First-principles data

HfSnO4 (R-3m), at 15 GPa; PBEsol; volume change: -5.442 %